Computed values

1. monoclinic Sr₂SnSiO₆ (P2₁, monoclinic): r2SCAN+rVV10 hole effective mass (harmonic mean over directions) 3.060 m_e
2. monoclinic SrPb₂O₂Br₂ (C2/m, monoclinic): rVV10 (remark: doubtful) hole effective mass (harmonic mean over directions) 1.730 m_e
3. tetragonal In₂Al₂PSb₃ (P4̄m2, tetragonal): r2SCAN hole effective mass (harmonic mean over directions) 0.154 m_e
4. orthorhombic Na₃Ta₂NbO₉ (Cmmm, orthorhombic): r2SCAN (remark: doubtful) hole effective mass (harmonic mean over directions) 1.600 m_e
5. trigonal TlHgRhI₆ (P312, trigonal): PBEsol hole effective mass (harmonic mean over directions) 0.692 m_e, G_VRH 5.00 GPa, E_VRH 13.71 GPa, elastic constant C11 32.33 GPa, elastic constant C12 21.58 GPa
6. In2Al3P4Sb (Cm): r2SCAN-L (remark: doubtful) hole effective mass (harmonic mean over directions) 0.282 m_e
7. cubic Li₂SrOsO₆ (Fm3̄m, cubic): r2SCAN (remark: doubtful) hole effective mass (harmonic mean over directions) 2.855 m_e
8. monoclinic SnSi₄O₉ (C2, monoclinic): r2SCAN+rVV10 (remark: doubtful) hole effective mass (harmonic mean over directions) 2.787 m_e
9. monoclinic Ba₄SiGeO₄Se₄ (Pm, monoclinic): r2SCAN+rVV10 (remark: doubtful) hole effective mass (harmonic mean over directions) 0.877 m_e
10. monoclinic Cd₄MgBeSe₅Te (Cm, monoclinic): r2SCAN hole effective mass (harmonic mean over directions) 0.396 m_e
11. MgPb4SSe4 (R3m): r2SCAN hole effective mass (harmonic mean over directions) 0.829 m_e
12. Cs2Mg2PAs (P4mm): LAK (remark: doubtful) hole effective mass (harmonic mean over directions) 0.890 m_e